First-principles data

Task: estimate the HSE06 hybrid DFT result for an AsCdPSi(010) slab (No. 9) (slab thickness = 8.1 Å).
Answer: theoretical band gap 1.44 eV

Q: What does r2SCAN+rVV10 give for Ba2SeTe (No. 123)?
A: The theoretical widest gap near the Fermi level is 2.041 eV and the theoretical gap between filled and empty levels is 2.041 eV.

Q: What does MACE-MPA-0 (machine-learned potential) give for Ag3Al4Co4Cu3 (No. 2)?
A: The shear modulus (Hill average) is 46.90 GPa, the Young's modulus (Hill average) is 124.6 GPa, the highest zone-centre vibration of the computed cell is 352.1 cm⁻¹, the Poisson's ratio (Hill average) is 0.329, the longitudinal speed of sound in a polycrystal is 4.918 km/s and the transverse speed of sound in a polycrystal is 2.484 km/s.

Task: estimate the DFT-LDA result for the (100) surface of NaLiZnO2 (C2/m) (5.3 Å film) (remark: doubtful: it includes the strain energy of another functional's geometry).
Answer: surface energy 0.56 J/m2

Q: What does r2SCAN meta-GGA give for the (100) surface of YVO3 (Pnma) (8.4 Å film)?
A: The ionization energy is 3.61 eV.

Task: estimate the DFT-LDA result for a neutral missing phosphorus atom (VP) in rock-salt PSc (32-atom supercell, P-rich conditions).
Answer: defect formation energy 3.11 eV

Q: What does r2SCAN+rVV10 give for a Co3CsO6(010) slab (No. 12) (slab thickness = 8.4 Å) (remark: doubtful: it includes the strain energy of another functional's geometry)?
A: The surface energy is 1.17 J/m2.

Task: estimate the PET-OMat-S+D3(BJ) (machine-learned potential) result for AuCsPRb (No. 40).
Answer: volume 32.4 Å³/atom

Q: What does r2SCAN meta-GGA give for AgCd2GaS4 (I-42m)?
A: The energy of formation is -0.74 eV/atom.

Task: estimate the DFT (PBEsol) result for AgAlTe4Zn2 (No. 121).
Answer: theoretical widest gap near the Fermi level 1.067 eV and theoretical gap between filled and empty levels 1.067 eV

Task: estimate the optB88-vdW result for a neutral zirconium antisite on the hafnium site (ZrHf) in HfSSe3Zr (No. 164) (48 atoms/cell).
Answer: theoretical widest gap near the Fermi level 0.307 eV and theoretical gap between filled and empty levels 0.307 eV

Task: estimate the HSE06 hybrid DFT result for gold-site platinum (PtAu) (next to 2 Au and 10 Cu) in Au3Cu13 (No. 38) (1/6 substitution).
Answer: density of states within about 0.4 eV of the Fermi level 0.227 states/eV per atom